HSE gives MgTiTeO6 (#149) an elastic stiffness constant C33 of 158.5 GPa, an elastic stiffness constant C44 of 47.14 GPa, a ν (Hill average) of 0.284, a longitudinal sound velocity vl (polycrystalline) of 6.626 km s⁻¹, an aggregate shear-wave velocity VS of 3.638 km s⁻¹ and a Debye temperature ΘD from the average sound velocity of 539.9 K.